DFT results

Within DFT (r2SCAN), Al7Ta16NbO48 (Fmm2) is found to have a volume of 10.8 Å³ per atom.
The (001) face of Fe2O(NO3)4 (C2) was studied in r²SCAN+U+rVV10, where its surface energy equals 0.18 J/m².
Sc3B4Br (P-6m2) was studied in DFT (r2SCAN), where its share of the equilibrium shape on its main form of face equals 70 %, its elongation of the equilibrium shape equals 1, its sphericity of the equilibrium shape equals 0.65 and its formation energy of a 5 nm particle equals -0.859 eV per atom.
Zr4Pd3CuPb4 (P-43m) was studied in DFT (r2SCAN), where its volume equals 21.9 Å³ per atom.
Within DFT (r2SCAN), Cu2Ga2TeSe3 (C2) is found to have a net magnetic moment of 0.00 μB per atom.
Within DFT (r2SCAN), the (010) face of MgZnBeTe3 (P1) is found to have a surface energy of 0.31 J/m².
Within derived from HSE06, and from the study of doping limits (r²SCAN+rVV10, against HSE06's band edges), Li4GeSe4 (Pnma) is found to have a span between the two doping limits of 1.22 eV.
Within r²SCAN+rVV10, the (02-21) face of Tl3AsSe3 (thallium arsenic selenide) (R3m) is found to have a surface energy of 0.33 J/m².
Within r²SCAN+U+rVV10, BaNiO2 (Cmcm) is found to have a net magnetic moment of 0.00 μB per atom.
Within DFT (r2SCAN), CaTaN2 (R-3m) is found to have a bulk modulus of 215 GPa.
Within r²SCAN+rVV10, CsPd2AlGe (I4/mmm) is found to have a shear modulus of 18 GPa and a Young's modulus of 46 GPa.
Within DFT (r2SCAN), Mg4V2O9 (P-3c1) is found to have an electronic permittivity by r2SCAN of 4.56.
Within DFT (r2SCAN), the (0001) face of CdHf2Zr2N3 (P63/mmc) is found to have a surface energy of 1.57 J/m².
NaPd3AsP5 (C2/c) was studied in DFT (PBEsol), where its volume equals 17.1 Å³ per atom.
Within DFT (r2SCAN), RuO2 (ruthenia) (I41/amd) is found to have a formation energy of -0.97 eV per atom. Experiment gives RuO2 (P42/mnm) a formation enthalpy of -305 kJ/mol, or -1.054 eV/atom.
Ti2IrPd2 (I4/mmm) was studied in DFT (r2SCAN), where its density equals 11.04 g/cm³, its energy above competing phases equals 24 meV/atom, its cohesive energy equals 5.67 eV/atom and its states at Fermi level equals 0.59 per eV per atom.
Within r²SCAN+rVV10, BeGaAsTe (Pmn21) is found to have a density of 5.21 g/cm³, an energy above competing phases of 11 meV/atom and a cohesive energy of 3.56 eV/atom.
Within r²SCAN+rVV10, chalcopyrite InGaP2 is found to have a formation energy of -0.42 eV per atom.
Within DFT (r2SCAN), the (101) face of Ti5V4C6 (C2/m) is found to have a surface energy of 2.31 J/m².
Within r²SCAN+rVV10, PdAg2 (I4/mmm) is found to have a density of 11.09 g/cm³, an energy above competing phases of 13 meV/atom, a cohesive energy of 3.66 eV/atom and a states at Fermi level of 0.34 per eV per atom.
Within r²SCAN+rVV10, Mg2ZnBeTe4 (I-4) is found to have a density of 4.52 g/cm³, an energy above competing phases of 27 meV/atom and a cohesive energy of 3.12 eV/atom.
CeTi2O6 (C2/m) was studied in r²SCAN+U, where its calculated band gap equals 2.25 eV. Experimentally, CeTi2O6 (C2/m) has a band gap of 2.7 eV.
Within hybrid DFT (HSE06), Mg8Mo16PoO55 (P1) is found to have a net magnetic moment of 0.00 μB per atom.
The (010) surface of H2SiCO (Cmc21) was studied in r²SCAN+rVV10, where its ionization potential equals 5.39 eV.